Q: What does rev-vdW-DF2 give for CuSnO2 in P4mm?
A: The E_form is -1.0 eV per atom.

Task: estimate the PBEsol result for a (010) slab of Sn₃Ge₂Pb in Imm2 (20.1 Å thick film).
Answer: workfunction 4.4 eV